We ran HSE06 with spin-orbit coupling on Bi15AlO24 (space group P1) and found that its HSE06 spin-splitting energy ΔE at the CBM is 10 meV, its coefficient of the k-linear term in the conduction-band-edge spin splitting calculated with HSE06 is 0.27 eV Å, its Rashba contribution to the spin texture at the conduction band edge (HSE06) is 17 %, its HSE06 single-axis weight of the spin polarisation at the bottom of the conduction band is 74 %, its HSE06 overall share of conduction-band-edge spins along a single axis is 74 % and its HSE06 VBM valley splitting is 0.000 meV.